Computed values

At the r2SCAN+rVV10 with PBEsol's Born charges and ε∞ level, perovskite SrTiO3 with 1 Zr for Ti in 4 formula units ((001) film at 0% biaxial strain, space group P1, pseudocubic axes a ≤ b, single domain at 0 K and fixed strain) (remark: this method missed its lab check; for one orientation of the dopants; the cell is polar, so this may be a frozen ferroelectric's response; omits the quantum motion that keeps real SrTiO3 non-polar) shows a static relative permittivity εr (lowest principal value) of 49.4, an intermediate principal static dielectric constant of 80.1 and a maximum static dielectric eigenvalue ε_max of 104.
At the B2GP-PLYP-D3(BJ)//ωB97X-D3(BJ) level, the gas-phase dissociative electron attachment e⁻ + Si(NMe2)3(OMe) → Si(NMe2)2(OMe)⁻ + NMe2 (remark: not checked against measurements) shows a thermochemical threshold at 0 K of 3.29 eV.
At the transition-state theory on rev-vdW-DF2//r2SCAN+rVV10 level, the reaction MoO2Cl2 → MoO2Cl* + Cl* at a full inhibitor layer of acetic acid (bound by AcOH → C2H3O2* + ½ H2; 7.4 per nm²), less one molecule per cell, on bare W(110) (1.48 nm² cell, gas at 10 Pa) (remark: not checked against measurements; a product has no bond to the surface, and might desorb; an unconfirmed saddle; the inhibitors move aside, over an unknown barrier; the product can fall back, so it assumes a further step that takes 1 s; with estimated vibrations) shows a lg(r_net / s⁻¹) per site, competing pathways excluded, T = 250 °C of -19.7, a lg(r_net / s⁻¹) per site, competing pathways excluded, T = 400 °C of -18.5 and a lg(r_net / s⁻¹) per site, competing pathways excluded, T = 550 °C of -17.7.
At the r2SCAN+rVV10 level, a freestanding (111)-oriented ZrO2 thin film 5 cation layers thick, cut from the ferroelectric orthorhombic Pca2_1 phase (polar axis along c, under -1.5% biaxial strain, clean surfaces) (remark: not checked against measurements) shows a layer-resolved ECoN, cation layer 1 from the positive (P+) polar surface of 5.7, a layer-resolved ECoN, cation layer 2 from the positive (P+) polar surface of 6.6, a layer-resolved ECoN, cation layer 3 from the positive (P+) polar surface of 6.6, a layer-resolved ECoN, cation layer 4 from the positive (P+) polar surface of 6.6 and a layer-resolved ECoN, cation layer 5 from the positive (P+) polar surface of 5.6.
According to harmonic transition-state theory on optB88-vdW//rev-vdW-DF2, the splitting of surface-bound SiF into adsorbed fluorine and silicon atoms on Ru(0001) (remark: the same calculation in rev-vdW-DF2 missed its lab check on barriers) has a log10 of the forward rate constant in s⁻¹ at 200 °C of -4.7, a log10 of the forward rate constant in s⁻¹ at 300 °C of -1.6, a log10 of the forward rate constant in s⁻¹ at 400 °C of 0.6 and a log10 kb (s⁻¹ per site, unit coverages) at 300 °C of 9.1.
According to r2SCAN+rVV10, a top Co atom (originally bonded to 5 O) carrying 2 acac (the surface has 2 H on its O atoms) on bare (100) facet of CoO (surface area of 1.42 nm² per cell) has a net Bader charge on the Co atom of 1.34 e, a net Bader charge of all ligands of -1.53 e, a Δz(Co), outward positive of 1.17 angstrom, a shortest surface bond of the Co atom of 1.95 angstrom and a Nb(Co–surface), remaining of 2.
At the PBEsol level, the band of the rock of SiH3 bonded to Ge (2 modes per cell) at the reacting site after the step Si2H6(g) → SiH3* + SiH3* (at the two atoms of one dimer (bare Si and bare Ge)) on Si(001)-(2×1) surface terminated with hydrogen except at the reaction site (in-plane cell area of 2.4 nm²) (remark: not checked against measurements; the product may have lower forms; rough, from few k-points) shows a per-cell infrared absorption intensity summed over x and y in the surface plane of 23 km/mol.
At the HSE06 ΔSCF on r2SCAN+rVV10 geometries level, an F atom (bonded to Hf of the surface; accepting an H bond from O; one of 2 alike) of reacted F2 (split into 2 × F (on Hf)) on hydroxylated m-HfO2(-111) with terminal and bridging OH coverages of 2.3 and 2.3 nm⁻² (adsorption density 0.76 nm⁻²) (remark: not checked against measurements; other products may be lower) shows a F 1s core-level shift (CLS) from F bonded to F in the free F2 molecule of -7.62 eV.
According to transition-state theory on HSE06-D3(BJ)//r2SCAN+rVV10, the reaction [C2H5O]* + MoO2Cl2 → Cl* + [C2H5O]MoO2Cl at a full inhibitor layer of ethanol (bound by EtOH + OH* → C2H5O* + H2O; 3.4 per nm²), less one molecule per cell, on a-SiO2 (4.1 OH/nm²) (1.45 nm² surface unit cell, gas-phase pressure of 10 Pa) (remark: not checked against measurements; one patch of a glass that a learned potential made; the slab has a lower form; with estimated vibrations) has a log10 of the rate constant from the adsorbed state in s⁻¹ at 400 °C of 3.0.
At the r2SCAN level, an O atom (bonded to 2 In and 1 Ga; 3.00 Å from the defect) at interstitial H (charge -1; as a hydroxyl; nearest metals Zn at 2.6 Å, Ga at 2.6 Å, Ga at 2.7 Å, In at 3.3 Å and In at 3.3 Å) in a-In–Ga–Zn–O with cation ratio In:Ga:Zn = 1:3:2 (remark: not checked against measurements; a learned potential made the glass; metals trap two of the electrons, and in HSE06 such forms are almost never as stable as charge +1; without the cell's charged background, about 0.2 eV higher per unit of positive charge; with the core hole its sign may differ) shows an initial-state O 1s core-level shift (CLS) from the mean O binding energy in the defect-free film of -0.16 eV and an initial-state O 1s core-level shift (CLS) from the same atom's binding energy in the pristine structure of -0.21 eV.
According to HSE06 (partly with r2SCAN force constants) + T-matrix and Boltzmann transport, a Zn-on-Si substitution in zinc-blende Ge0.5Si0.5 [F-43m, cubic] (ordered structure, -2 charge state, electron-phonon scattering neglected) (remark: the same calculation in r2SCAN missed its lab check on dopants that give free carriers; the real, disordered material conducts heat much less well) has a κph (T = 300 K, n_def = 1 × 10¹⁷ cm⁻³) of 132 W/(m·K), a 300 K lattice thermal conductivity at a defect density of 1E18 cm-3 of 128 W/(m·K), a lattice thermal conductivity at 300 K for a defect concentration of 1 × 10¹⁹ cm⁻³ of 106 W/(m·K), a phonon thermal conductivity at 300 K and a defect density of 1 × 10²⁰ cm⁻³ of 59.7 W/(m·K) and a lattice thermal conductivity at 300 K for a defect concentration of 1 × 10²¹ cm⁻³ of 24.3 W/(m·K).
According to B3LYP-D4/C-PCM, the third transition state in the aqueous cleavage of the Si-O bond of Si(CH3)(OH)2-OSiH3 (a cluster model of a low-k organosilicate) by HF with acetic acid (3 further explicit waters, etchant at 1 mol/L, its parts already together, associative path; at this point: Si-O breaks and 2 H transfers) has a Si(central)–O(leaving) bond length of 1.956 angstrom and an absolute value of the imaginary frequency of 320 cm⁻¹.